DFT results

HSE06 run on BeCdZn2Te4 (R3m) finished: calculated VBM–CBM gap = 2.03 eV
HSE06 run on Sn5SSe3Te (R3m), -1.5% uniaxial strain parallel to [0001] finished: total energy per atom referenced to zero strain = 4.892 meV/atom, stress along the uniaxial loading direction (positive for tension) = 0.888 GPa
r2SCAN run on Ti3Pd2 (I4/mmm) finished: calculated VBM–CBM gap = 0.00 eV
HSE06 run on Ba2MnTeO6 (Fm-3m) (remark: not the ground state) finished: E_f = -2.17 eV atom⁻¹
r2SCAN run on Ta4Au (I4/m), +2% equibiaxial strain in (110), other strain components zero (remark: without LO-TO splitting) finished: highest Γ-point phonon frequency = 171 cm-1
AM05 run on Ti5MoC3N3 (P3m1) finished: density of states N(E) averaged over approximately EF ± 0.4 eV = 0.354 states/eV per atom
r2SCAN run on Cs2AlH5 (P4/mmm) finished: calculated minimum direct band gap = 3.094 eV
PBEsol run on Hf2NbN2 (R-3m) finished: ρλ product along [001] = 7.414 10⁻¹⁶ Ω m²
WC run on Zn4Cu (I4/mmm) finished: density of states N(E) averaged over approximately EF ± 0.2 eV = 0.270 states/eV per atom
PBEsol run on AlB2-type ZrB2 (P6/mmm), +1% equibiaxial strain in (10-10), other strain components zero finished: density of states N(E) averaged over approximately EF ± 0.2 eV = 0.103 states/eV per atom, total energy per atom referenced to zero strain = 3.997 meV/atom, average in-plane stress (tensile positive) = 6.203 GPa
LDA run on chalcopyrite CdGeP2 (I-42d) finished: min. optical phonon freq. at Γ (imag. as negative) = 62.12 cm-1
rVV10 run on MgThI2Br4 (C2/m) finished: E_f = -1.74 eV atom⁻¹
HSE06 run on NaLaHfO4 (P4/nmm) finished: calculated minimum direct band gap = 4.976 eV
optB86b-vdW run on MgZn5S2Se4 (Cm) finished: electron band mass = 0.13 m0
r²SCAN+D3(BJ) run on VF5 (P4/n), under 3 GPa finished: calculated minimum direct band gap = 3.785 eV
DD-RSH-CAM run on CaO2 (Immm) finished: calculated minimum direct band gap = 7.167 eV
PBEsol run on AlVO4 (P2/c) finished: E_f = -2.67 eV atom⁻¹
HISS run on C15 TaV2 (Fd-3m), -0.8% biaxial strain in the (111) plane (remark: without LO-TO splitting) finished: highest Γ-point phonon frequency = 304 cm-1
WC run on WRh (Pmma) finished: density of states N(E) averaged over approximately EF ± 0.2 eV = 0.726 states/eV per atom, mean Fermi velocity ⟨vF⟩ = 5.263 10⁵ m/s
r²SCAN+D4 run on Mg2Hg4Se5S (Cm), ε_biax = -0.75% in the (100) plane finished: total energy per atom referenced to zero strain = 0.643 meV/atom, average in-plane stress (tensile positive) = -0.501 GPa
r2SCAN run on Sc2Ni2Si (Immm), -1.5% biaxial strain in the (001) plane finished: density of states N(E) averaged over approximately EF ± 0.2 eV = 0.753 states/eV per atom, total energy per atom referenced to zero strain = 5.841 meV/atom, average in-plane stress (tensile positive) = -4.108 GPa
r²SCAN+D3(BJ) run on Hf2SnS6 (P-3m1), at 0.5 GPa finished: min. optical phonon freq. at Γ (imag. as negative) = 21.56 cm-1
MGGAC run on BeZn5SSe5 (Pm) finished: calculated minimum direct band gap = 2.950 eV
AK13 run on SrMg2Zr2O7 (Imm2), at the lattice parameters of SrMg2Ti2O7 finished: calculated VBM–CBM gap = 4.21 eV
PBEsol+D4 run on Li6OTe2 (P-3m1) finished: εs = 15.6
LDA run on BaRhAsO6 (P312) (remark: doubtful: the cell isn't fully relaxed) finished: magnetic moment = 0.22 μ_B/atom
HSE06 run on RbVI3 (P63/mmc) (remark: not the ground state; without LO-TO splitting) finished: highest Γ-point phonon frequency = 228 cm-1
MACE-MPA-0 (machine-learned potential) run on TiPt4Al3 (I4/mmm), at the lattice parameters of TiRu4Al3 (remark: without LO-TO splitting) finished: highest Γ-point phonon frequency = 367 cm-1
rev-vdW-DF2 run on Nb2SnS2Se4 (P3m1) finished: cell volume per atom = 22.6 Å³ per atom
evGW0@r²SCAN run on ScCuSe2 (P-421m), at the lattice parameters of ScCuS2 finished: calculated minimum direct band gap = 1.740 eV
PBEsol run on ordered Ga0.4Al0.6N (Imm2), under 10 GPa (remark: without LO-TO splitting) finished: highest Γ-point phonon frequency = 806 cm-1
PBEsol run on ScInGa2N4 (I-4), at the lattice parameters of YInGa2N4 (remark: without LO-TO splitting) finished: highest Γ-point phonon frequency = 573 cm-1